Relaxed structures from a DFT study of a Si vacancy near the interface of SiO2 on the polar faces of 4H-SiC (model 3)

They can include metastable forms and reference structures, such as a clean host or a free molecule. Learned potentials proposed many of the starting structures, and made any amorphous part.

A periodic cell (C91H8O62Si118, charge +2), relaxed in r2SCAN:
279
Lattice="11.0972 0 0 -0.4268 11.089 0 -0.2774 0.1456 26.3739" pbc="T T T"
C 4.131 4.496 0.604
C 3.28 7.484 0.589
C 0.045 0.051 0.747
C 8.041 0.786 0.668
C 5.037 1.524 0.696
C 10.139 3.01 0.726
C 7.143 3.764 0.673
C 1.162 5.22 0.746
C 5.513 9.646 0.675
C 1.967 2.181 0.751
C 9.306 5.968 0.789
C 6.32 6.709 0.759
C 0.341 8.171 0.793
C 8.517 8.979 0.815
C 2.42 10.409 0.843
Si 3.724 2.752 1.223
Si 9.78 1.26 1.264
Si 6.747 2.025 1.296
Si 0.735 3.496 1.328
Si 8.857 4.241 1.307
Si 5.858 4.98 1.292
Si 2.875 5.739 1.256
Si 8.037 7.204 1.336
Si 5.018 7.941 1.29
Si 4.195 10.882 1.273
Si -0.096 6.455 1.361
Si 2.036 8.655 1.37
Si 10.236 9.445 1.398
Si 7.181 10.182 1.357
Si 1.63 0.542 1.617
C 9.741 1.273 3.202
C 6.739 2.017 3.195
C 3.733 2.757 3.165
C 0.758 3.496 3.232
C 8.868 4.234 3.213
C 5.871 4.977 3.193
C 2.895 5.726 3.182
C 8.027 7.214 3.233
C 5.019 7.938 3.199
C 7.176 10.157 3.24
C 4.177 10.884 3.2
C -0.085 6.457 3.257
C 2.048 8.661 3.269
C 10.187 9.422 3.287
C 1.623 0.54 3.416
Si 6.311 0.292 3.835
Si 8.451 2.505 3.823
Si 5.449 3.25 3.801
Si 2.47 3.997 3.817
Si 7.59 5.472 3.822
Si 4.595 6.212 3.818
Si 6.731 8.428 3.842
Si 3.354 1.045 3.876
Si 0.321 1.792 3.903
Si 10.578 4.734 3.852
Si 1.624 6.938 3.869
Si 9.738 7.693 3.875
Si 3.752 9.164 3.854
Si 0.777 9.882 3.943
Si 8.889 10.649 3.866
C 6.312 0.286 5.738
C 8.451 2.508 5.733
C 5.459 3.248 5.715
C 2.479 3.993 5.741
C 7.598 5.471 5.732
C 4.603 6.208 5.733
C 3.342 1.041 5.779
C 0.335 1.791 5.8
C 10.59 4.738 5.76
C 1.633 6.939 5.786
C 9.736 7.69 5.78
C 6.728 8.42 5.754
C 3.748 9.165 5.763
C 0.774 9.896 5.831
C 8.879 10.644 5.771
Si 6.742 2.01 6.331
Si 3.762 2.769 6.349
Si 8.882 4.237 6.343
Si 5.888 4.974 6.314
Si 1.622 0.551 6.401
Si 9.724 1.282 6.38
Si 0.773 3.521 6.389
Si 2.914 5.704 6.366
Si -0.079 6.459 6.392
Si 8.022 7.196 6.361
Si 5.016 7.928 6.372
Si 2.055 8.662 6.415
Si 10.153 9.414 6.41
Si 7.165 10.143 6.366
Si 4.185 10.886 6.372
C 6.74 2.003 8.222
C 8.898 4.244 8.236
C 5.913 4.976 8.224
C 1.617 0.557 8.309
C 9.729 1.283 8.268
C 3.762 2.76 8.267
C 0.787 3.535 8.31
C 2.931 5.689 8.31
C -0.063 6.472 8.305
C 8.028 7.198 8.259
C 4.997 7.914 8.289
C 2.043 8.659 8.327
C 10.149 9.423 8.314
C 7.157 10.131 8.267
C 4.171 10.878 8.265
Si 7.195 3.726 8.807
Si 4.233 4.461 8.832
Si 10.995 0.063 8.933
Si 8.022 0.771 8.863
Si 5.033 1.512 8.853
Si 2.055 2.287 8.911
Si 10.167 3.006 8.876
Si 1.229 5.267 8.947
Si 9.318 5.974 8.876
Si 6.32 6.712 8.85
Si 8.446 8.915 8.921
Si 5.443 9.641 8.885
Si 2.466 10.397 8.912
Si 3.286 7.399 8.956
Si 0.324 8.203 8.952
C 8.009 0.755 10.747
C 5.016 1.52 10.739
C 7.177 3.719 10.671
C 6.276 6.679 10.727
C 2.076 2.34 10.821
C 10.181 3.023 10.759
C 9.33 5.978 10.772
C 8.434 8.898 10.842
C 5.401 9.606 10.775
C 2.451 10.404 10.813
C -0.114 0.085 10.855
C 1.359 5.358 10.918
C 3.178 7.241 10.933
C 0.306 8.232 10.883
Si 5.885 4.926 11.229
Si 6.738 1.998 11.292
Si 8.884 4.245 11.306
Si 0.768 3.565 11.44
Si 8.007 7.154 11.44
Si 4.968 7.867 11.416
Si 7.13 10.119 11.403
Si 4.162 10.876 11.399
Si 1.6 0.576 11.453
Si 9.672 1.308 11.452
Si 3.794 2.725 11.459
Si -0.116 6.534 11.516
Si 1.988 8.727 11.524
Si 10.12 9.46 11.537
C 2.517 6.027 11.62
C 5.763 4.972 13.036
C 6.686 2.004 13.101
C 8.856 4.267 13.116
C 2.778 5.769 13.12
C 1.579 0.631 13.328
C 0.658 3.547 13.286
C 4.989 7.898 13.267
C 7.108 10.113 13.276
C 4.167 10.909 13.27
C 9.587 1.322 13.393
C 3.767 2.833 13.387
C -0.104 6.511 13.429
C 7.983 7.115 13.352
C 2.039 8.78 13.423
C 10.125 9.482 13.5
Si 6.3 0.34 13.797
Si 7.476 5.283 13.834
Si 4.546 6.159 13.757
Si 3.336 1.052 13.904
Si 0.212 1.832 13.879
Si 8.241 2.678 13.876
Si 5.61 3.316 13.874
Si 2.341 3.971 13.938
Si 10.446 4.769 13.905
Si 6.7 8.357 13.856
Si 1.609 7.073 14.016
Si 9.66 7.709 14.048
Si 3.821 9.194 13.969
Si 8.741 10.671 14.029
Si 0.773 10.047 14.095
C 7.085 3.784 15.08
O 6.427 0.549 15.408
O 4.593 5.826 15.361
O 3.435 0.908 15.518
O 0.122 1.976 15.488
O 10.062 4.749 15.508
H 9.617 7.669 15.526
O 6.641 8.188 15.47
O 2.099 3.748 15.578
O 1.986 7.22 15.597
O 4.198 9.19 15.58
O 1.015 10.323 15.724
O 8.417 10.64 15.652
H 7.079 3.818 16.165
Si 1.097 2.776 16.507
Si 5.482 8.7 16.49
Si 7.069 11.063 16.488
Si 2.421 0.247 16.606
Si 4.553 5.944 16.992
Si 10.469 4.964 17.068
O 0.388 6.175 17.159
Si 1.835 6.794 17.175
O 1.786 1.573 17.317
O 6.249 9.89 17.28
O 5.056 7.44 17.402
O 7.893 1.153 17.484
O 0.182 3.634 17.515
O 3.03 5.759 17.475
O 5.405 4.785 17.694
O 2.728 10.58 17.806
O 9.309 5.466 18.066
O 1.846 7.837 18.399
O 7.002 3.18 18.927
Si 7.579 1.672 18.967
Si 5.685 4.093 19.143
O 10.532 7.627 19.412
Si 2.591 10.54 19.431
Si 9.63 6.264 19.48
O 4.447 3.171 19.621
O 6.51 0.693 19.7
Si 0.926 8.214 19.709
O 8.974 1.643 19.785
O 1.163 9.826 19.801
O 3.839 9.611 19.901
O 8.191 6.694 20.04
O 3.064 0.938 20.075
O 5.967 5.254 20.223
O 10.447 5.164 20.36
O 5.888 7.887 20.494
Si 3.839 2.187 20.773
Si 6.759 6.553 20.768
Si 4.781 8.939 21.039
O 1.381 7.625 21.154
Si 6.27 0.612 21.318
Si 9.048 1.698 21.396
O 5.023 1.563 21.687
O 2.906 3.052 21.758
O 9.413 3.191 21.844
Si 10.359 4.495 21.832
O 5.569 10.169 21.761
O 10.125 0.66 21.996
O 7.602 1.238 21.993
O 3.826 8.126 22.046
O 2.798 5.696 22.096
Si 2.479 7.273 22.295
O 7.06 6.331 22.35
O 0.688 4.15 22.477
Si 2.292 4.256 22.636
O 9.625 5.583 22.75
O 8.745 9.639 23.255
Si 8.231 5.99 23.408
Si 9.509 11.058 23.437
O 2.021 7.597 23.856
O -0.117 11.021 24.109
O 2.709 4.191 24.218
O 8.638 7.272 24.285
Si 8.059 8.742 24.414
O 9.043 0.828 24.469
O 7.78 4.907 24.494
O 6.452 8.627 24.524
O 5.285 4.131 24.61
O 7.151 2.429 24.664
O 3.958 9.12 24.69
O 5.96 11.111 24.668
O 4.089 6.411 24.763
Si 3.172 7.734 25.043
Si 3.924 4.826 25.103
Si 7.603 0.99 25.183
Si 6.767 3.877 25.187
Si 5.385 9.681 25.186
Si 0.831 0.389 25.556
O 1.374 1.963 25.708
O 8.559 9.421 25.791
O 1.751 10.541 25.794
H 4.765 1.651 25.971
H 9.898 3.179 26.001
H 0.831 5.359 26.02
H 6.064 6.857 26.037
H 9.063 6.134 26.072
H 0.064 8.328 26.068

A periodic cell (C91H8O62Si118, charge +2), relaxed in r2SCAN:
279
Lattice="11.0972 0 0 -0.4268 11.089 0 -0.2774 0.1456 26.3739" pbc="T T T"
C 4.128 4.499 0.587
C 3.278 7.489 0.583
C 0.043 0.056 0.74
C 8.036 0.79 0.661
C 5.035 1.528 0.684
C 1.962 2.187 0.738
C 10.131 3.014 0.716
C 7.14 3.766 0.664
C 1.157 5.224 0.729
C 6.316 6.713 0.748
C 5.513 9.649 0.666
C 9.299 5.97 0.782
C 0.336 8.178 0.78
C 8.512 8.986 0.811
C 2.42 10.415 0.833
Si 3.721 2.755 1.209
Si 2.871 5.742 1.241
Si 9.775 1.265 1.256
Si 6.743 2.03 1.29
Si 0.728 3.5 1.313
Si 8.851 4.245 1.303
Si 5.854 4.983 1.28
Si -0.102 6.46 1.345
Si 8.032 7.207 1.327
Si 5.017 7.947 1.282
Si 4.195 10.888 1.264
Si 2.033 8.663 1.356
Si 10.232 9.45 1.389
Si 7.177 10.188 1.354
Si 1.628 0.548 1.606
C 3.728 2.762 3.149
C 9.732 1.279 3.194
C 6.731 2.024 3.19
C 0.748 3.5 3.216
C 8.858 4.239 3.207
C 5.865 4.982 3.18
C 2.888 5.732 3.163
C -0.095 6.461 3.237
C 8.02 7.219 3.222
C 5.015 7.947 3.187
C 7.169 10.167 3.235
C 4.174 10.892 3.191
C 2.044 8.672 3.251
C 10.18 9.429 3.277
C 1.618 0.548 3.403
Si 6.305 0.302 3.833
Si 8.443 2.511 3.821
Si 5.441 3.258 3.796
Si 2.461 3.999 3.796
Si 10.568 4.738 3.839
Si 7.581 5.477 3.817
Si 4.592 6.219 3.799
Si 1.612 6.949 3.84
Si 6.729 8.436 3.831
Si 3.748 9.174 3.841
Si 3.349 1.051 3.866
Si 0.313 1.796 3.889
Si 9.73 7.699 3.86
Si 0.771 9.89 3.927
Si 8.882 10.656 3.859
C 6.305 0.298 5.74
C 8.44 2.515 5.734
C 5.446 3.26 5.711
C 2.464 3.997 5.71
C 10.576 4.741 5.749
C 7.584 5.478 5.729
C 4.597 6.222 5.705
C 1.613 6.957 5.741
C 6.73 8.431 5.74
C 3.333 1.048 5.768
C 0.324 1.789 5.785
C 9.726 7.697 5.766
C 3.746 9.178 5.751
C 0.766 9.904 5.814
C 8.873 10.651 5.765
Si 6.727 2.026 6.338
Si 3.745 2.778 6.343
Si 8.866 4.244 6.346
Si 5.871 4.987 6.32
Si 2.893 5.723 6.302
Si 5.022 7.939 6.343
Si 1.616 0.555 6.392
Si 9.715 1.289 6.377
Si 0.762 3.516 6.36
Si -0.089 6.466 6.362
Si 8.016 7.201 6.355
Si 2.047 8.671 6.382
Si 10.147 9.418 6.399
Si 7.16 10.153 6.362
Si 4.177 10.9 6.372
C 6.719 2.026 8.236
C 8.873 4.251 8.245
C 5.866 4.993 8.232
C 2.89 5.727 8.188
C 1.61 0.551 8.303
C 9.719 1.287 8.268
C 3.732 2.781 8.252
C 0.77 3.516 8.278
C -0.076 6.474 8.28
C 8.028 7.203 8.255
C 5.019 7.934 8.257
C 2.042 8.671 8.297
C 10.15 9.421 8.302
C 7.157 10.143 8.264
C 4.164 10.901 8.271
Si 7.153 3.757 8.832
Si 4.146 4.51 8.809
Si 1.212 5.244 8.84
Si 3.313 7.42 8.836
Si 10.989 0.06 8.925
Si 8.005 0.789 8.861
Si 5.003 1.549 8.87
Si 2.042 2.276 8.91
Si 10.15 3.013 8.875
Si 9.314 5.977 8.879
Si 6.324 6.717 8.855
Si 0.331 8.2 8.934
Si 8.446 8.92 8.915
Si 5.441 9.664 8.88
Si 2.464 10.397 8.913
C 7.986 0.783 10.743
C 7.118 3.782 10.709
C 6.346 6.723 10.745
C 10.975 0.067 10.846
C 4.962 1.589 10.771
C 2.038 2.264 10.833
C 10.175 3.034 10.769
C 3.97 4.667 10.786
C 1.431 5.31 10.839
C 9.381 5.979 10.778
C 3.253 7.195 10.828
C 8.452 8.91 10.838
C 5.402 9.632 10.777
C 2.459 10.354 10.822
C 0.33 8.217 10.865
C 2.89 5.721 10.963
Si 6.703 2.04 11.293
Si 8.873 4.263 11.318
Si 5.82 5.037 11.296
Si 1.599 0.527 11.443
Si 9.667 1.307 11.426
Si 0.806 3.536 11.418
Si 8.059 7.162 11.437
Si 5.01 7.864 11.375
Si 7.136 10.133 11.391
Si 4.151 10.907 11.401
Si 3.697 2.841 11.47
Si -0.002 6.491 11.466
Si 2.039 8.622 11.488
Si 10.139 9.443 11.515
C 6.695 2.011 13.107
C 8.883 4.267 13.143
C 5.773 4.994 13.123
C 1.596 0.578 13.331
C 0.72 3.544 13.318
C 4.991 7.878 13.255
C 7.119 10.109 13.268
C 4.173 10.907 13.29
C 9.597 1.309 13.351
C -0.012 6.465 13.397
C 8.03 7.107 13.37
C 2.095 8.683 13.434
C 3.767 2.824 13.482
C 10.147 9.456 13.48
Si 6.313 0.344 13.792
Si 3.332 1.023 13.95
Si 0.22 1.777 13.855
Si 8.264 2.664 13.873
Si 5.635 3.306 13.918
Si 10.491 4.762 13.918
Si 7.507 5.279 13.892
Si 4.613 6.168 13.921
Si 6.735 8.351 13.853
Si 9.726 7.684 14.029
Si 3.85 9.182 13.977
Si 8.763 10.661 14.007
Si 1.65 7.009 14.146
Si 0.79 9.977 14.079
Si 2.335 3.801 14.2
C 7.136 3.754 15.117
O 6.442 0.568 15.403
O 0.041 1.837 15.46
O 10.203 4.823 15.539
O 4.805 5.93 15.508
H 9.731 7.634 15.509
O 6.669 8.22 15.47
O 3.365 0.865 15.571
O 4.221 9.153 15.597
O 8.445 10.673 15.633
O 1.015 10.199 15.713
O 2.002 3.537 15.79
O 1.778 7.202 15.758
H 7.139 3.761 16.203
Si 5.536 8.747 16.512
Si 7.108 11.112 16.473
Si 2.373 0.125 16.629
Si 0.904 2.56 16.612
Si 10.473 4.861 17.143
Si 4.71 6.038 17.129
Si 1.862 6.708 17.32
O 6.3 9.947 17.278
O 1.597 1.346 17.389
O 7.923 1.207 17.47
O -0.123 3.368 17.547
O 0.619 5.768 17.52
O 3.182 5.826 17.535
O 5.182 7.54 17.52
O 5.551 4.866 17.81
O 2.734 10.497 17.816
O 9.301 5.534 18.021
O 1.821 7.808 18.482
Si 7.622 1.663 18.979
O 7.066 3.179 19.01
Si 5.748 4.088 19.226
O 10.494 7.652 19.43
Si 2.59 10.521 19.443
Si 9.605 6.279 19.47
O 4.484 3.154 19.604
O 6.546 0.672 19.688
O 9.02 1.6 19.786
Si 0.888 8.221 19.766
O 1.157 9.829 19.836
O 3.841 9.607 19.923
O 3.074 0.938 20.045
O 8.157 6.679 20.03
O 10.411 5.161 20.337
O 5.981 5.2 20.367
O 5.855 7.849 20.528
Si 3.858 2.177 20.754
Si 6.759 6.544 20.822
Si 4.771 8.928 21.063
O 1.317 7.634 21.215
Si 6.29 0.592 21.305
Si 9.067 1.687 21.398
O 5.035 1.538 21.665
O 2.934 3.061 21.73
O 9.413 3.19 21.834
Si 10.36 4.492 21.815
O 5.588 10.152 21.76
O 10.143 0.656 22.005
O 7.615 1.228 21.983
O 2.787 5.709 22.088
O 3.787 8.145 22.064
Si 2.45 7.279 22.322
O 0.701 4.136 22.429
O 7.102 6.382 22.396
Si 2.302 4.255 22.612
O 9.655 5.585 22.753
O 8.742 9.634 23.252
Si 8.274 5.997 23.434
Si 9.51 11.051 23.442
O 2.002 7.595 23.882
O -0.118 11.005 24.111
O 2.723 4.185 24.193
O 8.676 7.276 24.319
Si 8.064 8.738 24.418
O 9.043 0.833 24.462
O 7.816 4.891 24.494
O 6.456 8.612 24.521
O 5.303 4.158 24.591
O 7.136 2.424 24.655
O 3.961 9.118 24.683
O 5.97 11.1 24.654
O 4.082 6.415 24.75
Si 3.171 7.738 25.049
Si 3.929 4.83 25.087
Si 7.601 0.99 25.176
Si 6.775 3.879 25.18
Si 5.391 9.674 25.179
Si 0.83 0.392 25.551
O 1.367 1.968 25.694
O 8.545 9.442 25.788
O 1.755 10.551 25.784
H 4.768 1.653 25.959
H 9.884 3.182 25.99
H 0.825 5.363 26.003
H 6.058 6.861 26.026
H 9.053 6.131 26.067
H 0.059 8.336 26.055

A periodic cell (C91H8O62Si118), relaxed in r2SCAN:
279
Lattice="11.0972 0 0 -0.4268 11.089 0 -0.2774 0.1456 26.3739" pbc="T T T"
C 4.129 4.5 0.59
C 3.28 7.489 0.579
C 0.042 0.057 0.73
C 8.037 0.793 0.656
C 5.035 1.529 0.681
C 1.963 2.188 0.733
C 10.134 3.016 0.711
C 7.14 3.767 0.663
C 1.159 5.225 0.726
C 6.318 6.713 0.742
C 5.514 9.649 0.661
C 9.303 5.97 0.777
C 0.338 8.178 0.774
C 8.514 8.989 0.804
C 2.42 10.415 0.823
Si 3.721 2.756 1.216
Si 2.871 5.742 1.248
Si 9.776 1.267 1.257
Si 6.743 2.031 1.293
Si 0.73 3.502 1.316
Si 8.854 4.246 1.304
Si 5.855 4.985 1.287
Si -0.1 6.46 1.349
Si 8.035 7.209 1.323
Si 5.019 7.945 1.285
Si 4.194 10.888 1.264
Si 2.034 8.662 1.357
Si 10.234 9.451 1.389
Si 7.179 10.19 1.354
Si 1.629 0.549 1.601
C 3.728 2.763 3.147
C 9.735 1.28 3.185
C 6.733 2.025 3.184
C 0.751 3.502 3.211
C 8.861 4.239 3.199
C 5.866 4.984 3.178
C 2.89 5.733 3.16
C -0.092 6.463 3.234
C 8.023 7.221 3.211
C 5.016 7.945 3.182
C 2.044 8.671 3.244
C 7.17 10.168 3.226
C 4.174 10.892 3.181
C 10.181 9.43 3.267
C 1.618 0.548 3.392
Si 6.306 0.302 3.835
Si 8.444 2.513 3.823
Si 5.442 3.259 3.801
Si 2.463 4.003 3.807
Si 10.571 4.739 3.844
Si 7.585 5.479 3.818
Si 4.589 6.219 3.811
Si 6.731 8.437 3.831
Si 3.748 9.173 3.843
Si 3.349 1.05 3.867
Si 0.316 1.797 3.891
Si 1.616 6.947 3.851
Si 9.732 7.7 3.862
Si 0.771 9.891 3.928
Si 8.884 10.657 3.86
C 6.306 0.297 5.73
C 8.442 2.516 5.725
C 5.447 3.259 5.703
C 2.467 4.002 5.712
C 10.58 4.742 5.741
C 7.59 5.48 5.715
C 4.594 6.219 5.709
C 1.617 6.954 5.744
C 6.733 8.432 5.724
C 3.746 9.176 5.74
C 3.333 1.044 5.754
C 0.326 1.79 5.774
C 9.728 7.7 5.755
C 0.764 9.907 5.801
C 8.875 10.652 5.755
Si 6.728 2.026 6.341
Si 3.744 2.773 6.347
Si 8.872 4.247 6.348
Si 5.877 4.989 6.325
Si 2.893 5.722 6.347
Si 5.026 7.94 6.348
Si 1.616 0.556 6.397
Si 9.719 1.29 6.378
Si 0.765 3.516 6.372
Si -0.087 6.469 6.374
Si 8.018 7.204 6.356
Si 2.044 8.674 6.389
Si 10.149 9.419 6.404
Si 7.162 10.152 6.361
Si 4.176 10.896 6.374
C 6.722 2.024 8.226
C 3.731 2.767 8.225
C 8.882 4.252 8.233
C 5.881 4.994 8.205
C 8.026 7.206 8.242
C 5.028 7.936 8.23
C 1.61 0.556 8.296
C 9.722 1.287 8.257
C 0.772 3.514 8.265
C 2.892 5.726 8.252
C -0.08 6.481 8.266
C 2.033 8.679 8.273
C 10.151 9.422 8.297
C 7.161 10.145 8.251
C 4.165 10.893 8.259
Si 7.164 3.759 8.829
Si 4.173 4.487 8.848
Si 10.992 0.06 8.93
Si 8.011 0.788 8.858
Si 5.002 1.543 8.868
Si 2.045 2.285 8.92
Si 10.158 3.011 8.879
Si 1.191 5.242 8.905
Si 9.312 5.982 8.878
Si 6.319 6.716 8.852
Si 3.322 7.45 8.888
Si 0.335 8.198 8.942
Si 8.448 8.92 8.916
Si 5.447 9.659 8.879
Si 2.46 10.397 8.915
C 7.999 0.778 10.729
C 7.177 3.76 10.694
C 4.277 4.373 10.678
C 6.335 6.721 10.733
C 3.347 7.595 10.723
C 10.977 0.068 10.841
C 4.983 1.547 10.756
C 2.041 2.281 10.836
C 10.16 3.001 10.763
C 1.039 5.212 10.777
C 9.334 5.988 10.766
C 8.453 8.913 10.831
C 5.442 9.66 10.766
C 2.448 10.396 10.815
C 0.33 8.219 10.868
Si 6.715 2.032 11.285
Si 8.893 4.257 11.327
Si 5.877 5.007 11.316
Si 9.663 1.296 11.431
Si 8.03 7.172 11.446
Si 5.027 7.902 11.403
Si 7.153 10.147 11.39
Si 4.156 10.889 11.405
Si 1.594 0.551 11.457
Si 3.723 2.807 11.514
Si 0.766 3.513 11.478
Si -0.063 6.51 11.517
Si 2.037 8.661 11.521
Si 10.141 9.444 11.524
C 6.698 2.003 13.091
C 8.892 4.265 13.149
C 5.818 4.986 13.121
C 1.588 0.58 13.337
C 9.593 1.303 13.344
C 0.7 3.515 13.348
C 5.002 7.869 13.27
C 7.122 10.117 13.258
C 4.169 10.883 13.288
C -0.088 6.494 13.408
C 8.002 7.116 13.367
C 3.765 2.789 13.488
C 2.066 8.695 13.451
C 10.134 9.461 13.484
Si 6.305 0.339 13.773
Si 6.715 8.36 13.848
Si 3.337 1.023 13.947
Si 0.214 1.784 13.867
Si 8.265 2.659 13.863
Si 5.624 3.301 13.894
Si 10.502 4.765 13.916
Si 7.503 5.27 13.889
C 2.825 5.663 13.919
Si 4.6 6.127 13.917
Si 9.685 7.686 14.035
Si 3.835 9.15 13.974
Si 8.758 10.668 14.002
Si 0.789 9.977 14.078
Si 2.364 3.912 14.182
Si 1.601 6.992 14.151
C 7.144 3.73 15.109
O 6.426 0.573 15.387
O 0.015 1.783 15.476
O 5.12 5.998 15.49
H 9.647 7.662 15.514
O 6.706 8.331 15.474
O 3.379 0.831 15.572
O 10.239 4.84 15.551
O 4.205 9.132 15.609
O 8.438 10.705 15.636
O 0.987 10.214 15.719
O 1.991 3.485 15.778
O 1.471 7.349 15.777
H 7.142 3.734 16.195
Si 5.544 8.781 16.51
Si 7.092 11.134 16.457
Si 2.365 0.119 16.616
Si 0.914 2.537 16.583
Si 10.526 4.838 17.143
Si 4.765 6.1 17.053
Si 1.812 6.757 17.242
O 3.195 5.955 17.275
O 6.275 9.998 17.297
O 1.599 1.331 17.397
O 7.895 1.235 17.464
O -0.124 3.33 17.541
O 5.24 7.578 17.546
O 0.685 5.702 17.603
O 2.722 10.485 17.818
O 5.473 4.905 17.857
O 9.339 5.515 18.021
O 1.831 7.781 18.494
Si 7.59 1.685 18.965
O 7.018 3.195 19.018
Si 5.702 4.11 19.237
Si 2.578 10.508 19.432
Si 9.618 6.258 19.458
O 10.494 7.639 19.451
O 4.451 3.164 19.64
O 6.527 0.687 19.693
O 8.985 1.631 19.788
Si 0.898 8.198 19.759
O 3.834 9.603 19.93
O 1.155 9.809 19.852
O 8.16 6.648 20.016
O 3.063 0.92 20.063
O 5.966 5.196 20.405
O 10.407 5.152 20.362
O 5.874 7.856 20.526
Si 3.839 2.162 20.768
Si 6.765 6.54 20.812
Si 4.774 8.921 21.052
O 1.323 7.618 21.221
Si 6.277 0.591 21.304
Si 9.044 1.694 21.395
O 5.02 1.529 21.682
O 2.913 3.03 21.764
Si 10.352 4.486 21.832
O 5.583 10.148 21.759
O 9.398 3.187 21.861
O 10.128 0.661 21.991
O 7.601 1.222 21.992
O 2.786 5.688 22.096
O 3.803 8.119 22.057
Si 2.459 7.264 22.316
O 7.118 6.403 22.391
O 0.69 4.125 22.453
Si 2.293 4.24 22.628
O 9.659 5.574 22.785
O 8.747 9.636 23.245
Si 8.271 6.005 23.439
Si 9.508 11.058 23.431
O 2.013 7.586 23.878
O -0.119 11.02 24.099
O 2.712 4.185 24.209
O 8.681 7.284 24.321
Si 8.066 8.746 24.413
O 9.04 0.834 24.454
O 7.786 4.912 24.497
O 6.459 8.619 24.511
O 5.29 4.137 24.594
O 7.148 2.432 24.651
O 4.09 6.409 24.748
O 3.966 9.113 24.677
O 5.967 11.106 24.652
Si 3.178 7.732 25.049
Si 3.926 4.825 25.097
Si 7.601 0.994 25.176
Si 6.767 3.879 25.185
Si 5.392 9.677 25.179
Si 0.828 0.395 25.547
O 1.368 1.969 25.686
O 8.543 9.454 25.779
O 1.752 10.551 25.772
H 4.766 1.658 25.956
H 9.889 3.185 25.986
H 0.828 5.366 26.001
H 6.058 6.858 26.021
H 0.06 8.335 26.05
H 9.063 6.13 26.062
